We ran r2SCAN+rVV10//rev-vdW-DF2 on Ir(100): CHCCHC* → 2 CHC* (remark: not checked against measurements) and found that its Δ_rE for separately adsorbed species is -0.32 eV.
When rhodium substituting for carbon (Rh_C) in MoC [P-6m2] (chemical potentials bounded by the elemental phases or spontaneous vacancy formation, competing compounds not considered) is calculated with RPBE on r2SCAN geometries (remark: not checked against measurements), the dissolution energy of Rh from bulk Rh (Mo-rich) is 5.82 eV and the dissolution energy of Rh from bulk Rh (C-rich) is 6.19 eV.
When the gas-phase abstraction Ir(acac)3 + OH → Ir(CH3C(O)CHC(CH2)O)(acac)2 + H2O (acac: acetylacetonate) is calculated with ωB97X-D3(BJ), the molar activation entropy from infinitely separated reactants along the doublet reaction path at 1 bar and 298 K is -139.1 J/(mol K) and the vibrational zero-point component of Δ‡H on the doublet PES referenced to the separated reactants is -4.0 kJ/mol.
When the reaction SiCl4(g) → SiCl3* + Cl* (dissociative adsorption) at two neighbouring top atoms (bare Si and bare Si) on 4H-SiC(0001) with H on all other sites (surface cell area 0.98 nm²) is calculated with rev-vdW-DF2//r2SCAN+rVV10 (remark: not checked against measurements; its electronic state is in doubt), the overall reaction energy, from the separated reactants to the product is -2.75 eV.
We ran RPBE at r2SCAN's lattice on a carbon–yttrium defect pair (C_O–Y_Hf) in HfO2 [Pca21] (charge +1, at a 3-fold site of O, C1 symmetry, local vibrational mode: the only one) (remark: its lab check passed, but had no case like this) and found that its harmonic vibrational frequency is 929 1/cm.
When the reaction O-H* + Y(MeCp)3 → O-Y(MeCp)2* + MeCpH (first ligand exchange) on α-Al2O3(0001) bearing 15.3 bridging OH per nm² (hydroxylated) (1.37 nm² surface cell) is calculated with HSE06-D3(BJ)//r2SCAN+rVV10, the calculated thin-slab band gap including surface states before the reaction is 5.60 eV, the vacuum-referenced highest occupied level of the unreacted slab is -6.36 eV, the vacuum-referenced LUMO level of the slab prior to the reaction is -0.76 eV, the calculated transition-state bandgap of the thin slab with surface states included is 4.20 eV, the calculated band gap of the thin slab after the reaction step (surface states included, any gas-phase product removed) is 3.70 eV and the energy of the slab's highest occupied state with respect to vacuum after reaction and desorption of any gaseous byproduct is -5.24 eV.
When an H atom (of a hydroxyl; nearest O at 0.971 and 2.04 Å; its O has In at 2.24 Å (which has 5 O), In at 2.33 Å (6 O), In at 2.34 Å (6 O)) at interstitial H (charge -1; as a hydroxyl; nearest metals In at 2.5 Å, In at 2.6 Å, In at 2.6 Å, In at 2.7 Å and In at 3.0 Å) in glassy In2O3 is calculated with HSE06 on r2SCAN geometries (remark: such values missed their lab check, which had only other elements; a learned potential made the glass; it may ionize in a larger cell; metals trap two of the electrons, and in HSE06 such forms are almost never as stable as charge +1; includes a lasting rearrangement of the glass), the nuclear quadrupole coupling constant C_Q of ²H is 0.286 MHz and the electric-field-gradient (EFG) asymmetry η is 0.03.
When the reaction Al(N(CH3)2)2* + ZrCpCl3* → Al(N(CH3)2)2Cl* + ZrCpCl2* on Al-terminated D023-ZrAl3(110) is calculated with harmonic transition-state theory on r2SCAN+rVV10//rev-vdW-DF2 (remark: the same calculation in rev-vdW-DF2 missed its lab check on barriers), the log10 of the forward rate coefficient in s⁻¹ per surface site at 200 °C, for unit coverages of the reactants is 7.8, the log10 of the forward rate coefficient in s⁻¹ per surface site at 300 °C, for unit coverages of the reactants is 8.6, the log10 of the forward rate coefficient in s⁻¹ per surface site at 400 °C, for unit coverages of the reactants is 9.1 and the lg(k_rev/s⁻¹) at 300 °C, site-normalised, unit coverages is 3.5.
We ran optB88-vdW//rev-vdW-DF2 on SiH4(ads) on the mixed Si–Ti termination of C54-TiSi2(131) (unit cell edges a < b < c) (remark: the same calculation in rev-vdW-DF2 missed its lab check; some starts fell apart, so it may be short-lived) and found that its adsorption energy E_ads (negative = bound) is -1.02 eV.
We ran DD-PBE0 on r2SCAN geometries on one extra W atom in 7% F fluorosilicate glass (SiOF) (energetically preferred site of each cell, arithmetic mean over cells) (remark: not checked against measurements; the glass is a bond-switching model) and found that its (+2/+3) level relative to the valence band maximum is 3.00 eV, its (+1/+2) level relative to the valence band maximum is 5.52 eV and its (0/+1) level relative to the valence band maximum is 6.33 eV.
When an In atom (with a share of the trapped electrons; neighbours O at 2.08, 2.15, 2.16 and 2.20 Å; nearest metal In at 2.96 Å; 2.75 Å from the defect) at an O vacancy (charge 0; the missing O was bonded to 3 In; nearest metals In at 2.1 Å, In at 2.2 Å, In at 2.8 Å, In at 3.6 Å and In at 3.6 Å) in amorphous multicomponent oxide with In, Ga and Zn cations in a mole ratio of 10:1:1 is calculated with r2SCAN (remark: a learned potential made the glass; it may ionize in a larger cell; includes a lasting rearrangement of the glass), the increase in s-electron count within the atomic sphere relative to the same atom without the defect is 0.07.
When magnesium substituting for silicon (Mg_Si) in zinc blende Ge0.5Si0.5 (ordered structure, neutral charge state, 2 unpaired electrons) is calculated with r2SCAN (remark: rough, as its electronic state depends on the k-points), the nearest-neighbor Mg–Ge distance is 2.50 Å and the magnesium–germanium separation for the 2nd through 4th closest neighboring germanium atoms is 2.57 Å.
We ran r2SCAN with HSE06 band edges on cadmium substituting for zirconium (Cd_Zr) in orthorhombic perovskite PbZrO3 [Pbam] (Δμ_i = 0 for all elements, relative to the elemental phases) (remark: not checked against measurements) and found that its energy of defect formation with the Fermi level at the gap centre is 7.32 eV and its stable charge state q at midgap E_F is -2 e.
We ran HISS on Si_Al with added H near the a-Al2O3/a-InGaZnO4 interface (0.9 Å from interface 1 on the amorphous Al2O3 side) (remark: one site in one model; one charge is only metastable; the passivant doesn't stay bonded at the defect; the same calculation in HSE06 missed its lab check) and found that its defect level (+2/+1) above E_V of a-InGaZnO4 is 6.42 eV and its defect level (+2/0) above E_V of a-InGaZnO4 is 4.22 eV.
We ran r2SCAN on HSE06 geometries on a germanium–vacancy defect pair (Ge_Al–Va_N) in w-AlN (charge -1, spin 1/2, about Cs symmetry, nucleus: Ge with 3 N at 1.98 to 2.01 Å, part of the defect, 2.86 Å from the atom with the most spin) (remark: this charge is never the stable one; the isotropic part lacks core polarization) and found that its ⁷³Ge isotropic HF parameter a is 31.5 MHz and its b(⁷³Ge) (hyperfine tensor with A∥ = a + 2b) is -2.99 MHz.
When the reaction In(CH3)3(g) → In(CH3)2* + CH3* (dissociative adsorption) at two atoms of one trimer (bare As and bare As) on clean InAs(111)B-2×2 (1.92 nm² cell) is calculated with ωB97M-V//r2SCAN+rVV10 (remark: r2SCAN+rVV10 missed its lab check on barriers; other bonds change too), the activation energy for the back reaction is 1.16 eV.
We ran transition-state theory on RPBE with PBEsol's prefactor on isolated Co_ad on Pt(111) (biaxial tension, ε = 1.5%) (remark: not checked against measurements) and found that its site-to-site jump frequency per path along the easiest direction at 25 °C is 7.6e+08 s⁻¹, its site-to-site jump frequency per path along the easiest direction at 100 °C is 4.3e+09 s⁻¹, its site-to-site jump frequency per path along the easiest direction at 250 °C is 3e+10 s⁻¹ and its site-to-site jump frequency per path along the easiest direction at 400 °C is 9.1e+10 s⁻¹.
We ran r2SCAN on substitutional hydrogen on an oxygen site, H_O, in amorphous indium gallium magnesium oxide (In:Ga:Mg = 1:1:1) (remark: a learned potential made the glass; not checked against measurements) and found that its inter-site standard deviation of the lowest single-step barrier, metal-bound H to hydroxyl, charge +1 is 0.26 eV and its std. dev. of the lowest single-hop energy barrier over sites, H migration among metal sites, charge state +1 is 0.68 eV.
When one impact of a neutral 35 eV Ar atom on restructured form of amorphous SiO2 with F (polar angle 0°, aim 0.1 Å from highest Si, trajectory clearing F at 0.8 Å above the top by 0.89 Å and Si at 0.4 Å below the top by 0.10 Å, T_slab = 0 K, depth origin at the host's highest atom, positive downward) is calculated with r2SCAN molecular dynamics (remark: one trajectory, not a mean; a learned potential made the glass), the nearest-neighbor distance of the projectile at t = 34.9 fs is 1.80 Å, the nearest-neighbor distance of the projectile at t = 51.2 fs is 2.48 Å, the nearest-neighbor distance of the projectile at t = 65.7 fs is 3.15 Å and the nearest-neighbor distance of the projectile at t = 80.3 fs is 3.71 Å.
We ran r2SCAN+rVV10 on rescaled r2SCAN geometries on Cl bound to the Al vacancy in Ta2AlC [P63/mmc] (remark: not checked against measurements) and found that its log10 of the vacancy concentration per host atom required to trap 50% of the Cl at 100 °C is -33.3, its log10 of the vacancy concentration per host atom required to trap 50% of the Cl at 400 °C is -18.8 and its log10 of the vacancy concentration per host atom required to trap 50% of the Cl at 800 °C is -12.1.
We ran rev-vdW-DF2 on a single Sn adatom on monolayer MoSe2 (unreacted with the surface) (remark: the same calculation in r2SCAN+rVV10 missed its lab check; the program warned about an electronic state) and found that its single-atom adsorption strength relative to the gas-phase atom (higher = more strongly bound) is 1.12 eV.
We ran r2SCAN on an In atom (bonded to 5 O; 3.11 Å from the defect) at an O vacancy (charge +2; the missing O was bonded to 1 In and 3 Zn; nearest metals Zn at 2.4 Å, Zn at 2.5 Å, Zn at 2.7 Å, Zn at 3.1 Å and In at 3.1 Å) in amorphous In-Zn oxide (In:Zn = 1:5) (remark: such values missed their lab check, which had only other elements; a learned potential made the glass; includes a lasting rearrangement of the glass) and found that its ¹¹⁵In C_Q is 452 MHz and its electric-field-gradient (EFG) asymmetry η is 0.41.
When a free-standing (101) film of 6 cation layers cut from tetragonal (P42/nmc) ZrO2 (indexed on a 3.6 × 3.6 × 5.2 Å cell, with 2 H2O taken up on each face, doped with 1 Al for Zr and 1 interstitial H per 45 Å² cell, dopants in the middle layers) is calculated with r2SCAN+rVV10 (remark: not checked against measurements; the doped film is only metastable), the Al dopant formation energy with α-Al2O3 and H2O as sources and monoclinic ZrO2 as sink is 1.177 eV per Al.
We ran LAK with a full core hole on r2SCAN geometries on an O atom (neighbours Ga at 1.86 Å (which has 4 O), Zn at 2.07 Å (5 O), Zn at 2.09 Å (4 O), In at 2.25 Å (5 O)) in amorphous multicomponent oxide with In, Ga and Zn cations in a mole ratio of 1:1:4 (pristine, quenched model 5, 1 eV broadening, energies calibrated against the measured ZnO peak) (remark: such values missed their lab check; a learned potential made the glass) and found that its onset energy of the oxygen K-edge NEXAFS spectrum at the 0.25 Mb level is 532.01 eV, its normalized first moment of the O K-edge XAS spectrum over 528–548 eV is 538.66 eV, its position of the 1st of 3 absorption peaks at the O K edge is 533.6 eV, its absorption peak position E_peak at the O K edge (peak 2 of 3) is 542.1 eV and its energy of the 3rd of 3 absorption maxima at the oxygen K edge is 547.2 eV.